First-principles data

With HSE06 ΔSCF on r2SCAN geometries, we obtain for the nearest metal to an H on metal at an O vacancy holding two H (charge 0) in amorphous In-Zn-O with In:Zn = 1:2 (remark: not checked against measurements; a learned potential made the glass; some sites include a lasting rearrangement of the glass) an average Zn 2p chemical shift at 13 zinc sites from the mean zinc binding energy in the defect-free film of 0.14 eV, a minimum Zn 2p core-level shift (CLS) across 13 Zn sites, referenced to the mean Zn binding energy in the defect-free film of -0.29 eV, a Zn 2p binding energy minus its mean over Zn atoms in the defect-free film, highest of 13 sites where the atom in question is Zn of 0.76 eV, a dispersion (1 s.d.) of zinc 2p core-level shifts among the 13 such sites occupied by zinc of 0.25 eV, a mean Zn 2p binding-energy shift of the 9 sites coordinated by 3 O and 1 H, referenced to the mean for Zn in the defect-free film of 0.21 eV and a mean Zn 2p binding-energy shift of the 3 sites coordinated by 4 O and 1 H, referenced to the mean for Zn in the defect-free film of 0.08 eV.
With rev-vdW-DF2//r2SCAN+rVV10, we obtain for the etch step *OH + *OH → *O + H2O(g) (H2O forming from OH and a neighbouring OH; once the site has reacted with 2 HCl) on adsorbate-free RuO2(110) (1.18 nm² surface cell) (remark: not checked against measurements; its electronic state is in doubt; r2SCAN+rVV10's magnetism here may be an artefact; the initial surface may have a lower form) a reaction energy including product desorption of 2.79 eV and an energy of reaction to the adsorbed products, desorption energy not included of 0.89 eV.
Calculations on the ligand-exchange equilibrium [VO2(OH)2]⁻ + C6H8O7 ⇌ [VO(C6H5O7)(OH)(H2O)]⁻ + H2O in water (ligand, in any protonation state: citrate) with r2SCAN-D4/SMD//B3LYP-D4 with 12 explicit outer waters (remark: not checked against measurements, and ωB97M-V/SMD's mean absolute error on binding constants is 2.5 log units) yield a log_10 K (25 °C) of 1.0.
Calculations on a Ga atom (bonded to 4 O at 1.83 to 1.89 Å) in amorphous In-Ga-O with In:Ga = 1:1 (no defects, quench #7) with DFT (r2SCAN) (remark: such values missed their lab check; a learned potential made the glass) yield a C_Q(⁷¹Ga) of 14.3 MHz and an asymmetry parameter η of the electric field gradient tensor of 0.48.
With DFT (PBEsol), we obtain for the band of the bend of SH bonded to Si and Zn (mixed with the rock of CH3 bonded to Si; the higher in wavenumber of 2 such; one mode per cell) at the reacting site after the step S-H* + SiMe3(NMe2) → S-SiMe3* + HNMe2 on one-third dissociated H2S monolayer on zinc-blende ZnS(110) (one molecule per surface Zn, fragments SH and H) (cell area 1.2 nm²) (remark: not checked against measurements; the product may have lower forms) an IR band intensity per simulation cell (electric field along the surface normal) of 0.9 km/mol.
With DD-r2SCAN, we obtain for Au on Zn's site in wurtzite ZnO in P63mc (net spin 0 μB at charge +1 and 1 μB at charge 0) a configuration coordinate displacement ΔQ for the +1/0 transition of 7.05 amu^½ Å and a largest single-atom relaxation between charge states +1 and 0 of 0.90 Å.
With r2SCAN molecular dynamics, we obtain for one impact of a neutral 50 eV Kr atom on pristine (-111) facet of m-HfO2 (incidence: normal, impact parameters: 0.80 Å (O, 1.2 Å deep) and 1.59 Å (Hf, 1.2 Å deep), slab temperature: 0 K, depth origin: topmost host atom, positive downward) (remark: one trajectory, not a mean) an increase in potential energy at t = 35.7 fs of 19.48 eV, an increase in potential energy at t = 42.8 fs of 17.20 eV, an increase in potential energy at t = 141.3 fs of 30.52 eV, an increase in potential energy at t = 263.6 fs of 24.25 eV, an increase in potential energy at t = 372.1 fs of 19.26 eV and an increase in potential energy at t = 492.1 fs of 16.22 eV.
Calculations on As(Si)-Hf(Si) in alpha-quartz SiO2 in P3221 (charge 0, spin 1/2, about C1 symmetry, nucleus: Hf with 5 O at 1.91 to 2.84 Å, part of the defect, 3.24 Å from the atom with the most spin) with r2SCAN on HSE06 geometries (remark: this charge is never the stable one) yield a spin density integrated over the atom's Voronoi cell of 0.000 electrons.